| Crystal | Space group | Case | Functional | Calculated bandgap [eV] |
|---|---|---|---|---|
| CdZn4Se2Te3 | No. 160 | - | HSE06 | 1.51 |
| InSnF5 | No. 71 | +1.5% biaxial strain in the (001) plane | r2SCAN+SOC | 2.59 |